The (Ge(Si) + Te(Si)) complex in Si (silicon) (charge +2, atom: Si with 3 Si at 2.34 to 2.35 Å and 1 Te at 2.62 Å, 2.6 Å from the defect) was studied in PBEsol ΔSCF on r²SCAN geometries (remark: such values missed their lab check; one k-point can split like atoms by about 0.3 eV; the frozen core may make Si's shifts 10 to 20% too large; less sure, as charge may have moved towards the hole), where its Si 2p core-level binding energy shift from the defect-free crystal equals 1.16 eV.
A Si atom (bonded to 4 Si at 2.35 to 2.37 Å; 2.6 Å from the defect's centre; 8.7 Å into the Si from the interface) at interstitial H (charge -1; 8.8 Å into the Si from the interface) in a stack of SiO2 on Si(001) under 1.5% biaxial tension was studied in HSE06 ΔSCF (remark: atoms' shifts narrowly missed their lab check; one small model of the interface; the frozen core made Si's shifts 12% too large in test molecules), where its Si 2p binding energy shift with respect to the average in the interior of defect-free silicon equals -0.63 eV.
Within HSE06 ΔSCF on r²SCAN geometries, the point defect S(Si) in 4H-silicon carbide (4H polytype, charge +2, on the Si site with 4 C at 1.88 to 1.89 Å, atom: Si with 4 C at 1.86 to 1.95 Å, 3.1 Å from the defect) (remark: such values missed their lab check; the frozen core may make Si's shifts 10 to 20% too large) is found to have a Si 2p XPS chemical shift vs. the equivalent site in the defect-free crystal of 0.97 eV and a Si 2p BE shift referenced to the mean over Si sites in the pristine host of 0.95 eV.
A Si atom (bonded to 3 O at 1.64 to 1.65 Å and 1 Si at 2.53 Å; 1.3 Å from the defect's centre; 5.8 Å into the amorphous SiO2 from the interface at the C face (000-1) of 4H-SiC) at an O vacancy (charge 0; 5.4 Å into the amorphous SiO2 from the interface at the Si face (0001) of 4H-SiC) in a stack of SiO2/4H-SiC structure (polar faces) after nitridation was studied in PBEsol ΔSCF on HSE06 geometries (remark: atoms' shifts narrowly missed their lab check; one small model of the interface; the frozen core made Si's shifts 12% too large in test molecules), where its Si 2p chemical shift relative to the same atom in the absence of the defect equals -0.58 eV, its initial-state component of the Si 2p CLS vs. the same atom in the defect-free cell equals -0.06 eV and its final-state component of the Si 2p CLS vs. the same atom in the defect-free cell equals -0.52 eV.
A Si atom (bonded to 4 N at 1.70 to 1.80 Å; 1.8 Å from the defect's centre; 2.6 Å into the amorphous Si3N4 from the interface at the metal face (0001) of Al0.25Ga0.75N) at an N dangling bond (backed by two Si) (charge -1; 3.2 Å into the amorphous Si3N4 from the interface at the metal face (0001) of Al0.25Ga0.75N) in a stack of Si3N4/Al0.25Ga0.75N system (polar Al0.25Ga0.75N orientations) was studied in PBEsol ΔSCF on HSE06 geometries (remark: atoms' shifts narrowly missed their lab check; one small model of the interface; the defect has rebonded away from its first site; the frozen core made Si's shifts 12% too large in test molecules), where its Si 2p chemical shift relative to the same atom in the absence of the defect equals -0.80 eV, its initial-state component of the Si 2p CLS vs. the same atom in the defect-free cell equals -0.79 eV and its final-state component of the Si 2p CLS vs. the same atom in the defect-free cell equals -0.01 eV.